Simulation summary

| compound | symmetry | system | method | remark | result |
|---|---|---|---|---|---|
| rutile CrO2 | P42/mnm | (001) surface, 7.2 Å film | DFT (PBEsol) | - | mean distance to the nearest neighbour 1.776 Å; distance between the film's outermost nuclei 6.234 Å; shortest distance between two atoms 1.699 Å |
| ZrSiC2 (11-20) | R3m | 4.9 Å thick | DFT (PBEsol) | - | surface energy 1.77 J/m² |
| Na2SeO4 (sodium selenate) | Fddd | neutral vacancy on the Na sublattice (VNa), supercell size: 28 atoms | DFT (PBE) | - | net spin moment of the cell 1 μB; largest spin moment on one atom 0.060 μB |
| CdZnCl4 | P2/m | freestanding sheet, 3 ML | PBE0@PBE | - | ionization potential 9.20 eV |
| Fe7WNi2 | Amm2 | - | EAM (force field) | doubtful: it relaxed to a cell whose proportions differ from the given one's by over 8% | volume 12.1 Å³ per atom |
| α-HGaO2 (0 1 0) | - | 6.0 Å thick | DFT-LDA | doubtful: it includes the strain energy of another functional's geometry | surface energy 1.38 J/m² |
| Mg3Sb2 (magnesium antimonide) | P-3m1 | neutral native Mg interstitial (Mg_i), -1.5% biaxial (0001) strain, 45-atom supercell, Mg-rich conditions | BLYP | doubtful: it includes the strain energy of another functional's geometry | formation energy 2.04 eV |
| schiavinatoite (BNbO4) | - | (1 1 0) face, 6.7 Å thick | DFT (PBE) | - | ionization potential 7.84 eV |
| Sr2ZrPbO6 | Fm-3m | - | DFT (PBEsol) | - | shear modulus (Hill average) 71.06 GPa; Young's modulus (Hill average) 183.3 GPa; elastic constant C11 280.7 GPa; elastic constant C12 78.12 GPa; elastic constant C44 55.87 GPa; highest zone-centre vibration of the computed cell 797.3 cm⁻¹ |
| ThSiS | I4/mmm | neutral vacancy on the Si sublattice (VSi), 30-atom cell, chemical potentials of the pure elements | PET-MAD-S 1.6 (machine-learned potential) | - | formation energy 1.81 eV |
| CoNiAl2 | C2/m | Ga incorporated on the Ni sublattice (GaNi), doped at 1 in 8, biaxially strained by +0.5% in the (001) plane | DFT (PBEsol) | - | lattice constant a 5.731 Å; lattice constant b 11.54 Å; lattice constant c 2.835 Å; mean distance from the doped site to its 14 nearest neighbours 2.685 Å; change in volume per atom 1.395 % |
| CuPt-ordered InGaSb2 | - | - | DFT-LDA | doubtful | density of states within about 0.2 eV of the Fermi level 0.026 states/eV per atom |